Calculated properties

CCSD(T)//ωB97X-D3(BJ) predicts that the gas-phase dissociative electron attachment e⁻ + TiF4 → TiF3 + F⁻ (remark: not checked against measurements) has a 0 K thermochemical limit for the reaction of 2.42 eV.
ωB97M-V//ωB97X-D3(BJ) gives the gas-phase dissociative ionization e⁻ + GeMe(OH)2 → GeMe(OH)⁺ + OH + 2 e⁻ (remark: not checked against measurements) a 0 K thermochemical limit for the reaction of 11.11 eV.
B2GP-PLYP-D3(BJ)//ωB97X-D3(BJ) gives the gas-phase electron-impact dissociative ionization MnH + e⁻ → Mn⁺ + H + 2e⁻ (remark: not checked against measurements; a ground state's spin is unsure) a 0 K thermochemical limit for the reaction of 8.80 eV.
CCSD(T)//ωB97X-D3(BJ) gives the gas-phase dissociative ionization e⁻ + Ni(OMe)2 → Ni(OMe)⁺ + OCH3 + 2 e⁻ (remark: not checked against measurements) a 0 K thermochemical limit for the reaction of 11.76 eV.
B2GP-PLYP-D3(BJ)//ωB97X-D3(BJ) gives the electron-induced heterolytic cleavage SiHCl2Br → SiHClBr⁺ + Cl⁻ in the gas phase (remark: not checked against measurements) a 0 K thermochemical limit for the reaction of 8.76 eV.
PBE0-D3(BJ)//ωB97X-D3(BJ) gives the gas-phase dissociative ionization e⁻ + Se(OEt) → Se⁺ + OEt + 2 e⁻ (remark: not checked against measurements; a structure keeps a stray imaginary mode) a 0 K thermochemical limit for the reaction of 12.04 eV.
ωB97M-V//ωB97X-D3(BJ) gives the gas-phase dissociative electron attachment e⁻ + Mn(MeCp)(CO)2 → Mn(CO)2⁻ + MeCp (remark: not checked against measurements; a ground state's spin is unsure; spin-contaminated) a 0 K thermochemical limit for the reaction of 3.00 eV.
ωB97M-V//ωB97X-D3(BJ) gives the gas-phase ion-pair formation e⁻ + SnEt2Cl → SnEt2⁺ + Cl⁻ + e⁻ (remark: not checked against measurements) a 0 K thermochemical limit for the reaction of 6.88 eV.
PBE0-D3(BJ)//ωB97X-D3(BJ) gives the gas-phase DEA reaction InHF + e⁻ → InF⁻ + H (remark: not checked against measurements) a 0 K thermochemical limit for the reaction of 0.41 eV.
B2GP-PLYP-D3(BJ)//ωB97X-D3(BJ) predicts that the gas-phase dissociative electron attachment e⁻ + TaCl3(NMe2) → TaCl3 + NMe2⁻ (remark: not checked against measurements; a ground state's spin is unsure) has a 0 K thermochemical limit for the reaction of 3.49 eV.
B2GP-PLYP-D3(BJ)//ωB97X-D3(BJ) predicts that the gas-phase dissociative ionization e⁻ + AsFCl → AsCl⁺ + F + 2 e⁻ (remark: not checked against measurements) has a 0 K thermochemical limit for the reaction of 13.24 eV.
B2GP-PLYP-D3(BJ)//ωB97X-D3(BJ) predicts that the gas-phase dissociative electron attachment e⁻ + Ga(CH2SiMe3)Cl2 → GaCl2⁻ + CH2SiMe3 (remark: not checked against measurements) has a 0 K thermochemical limit for the reaction of 0.29 eV.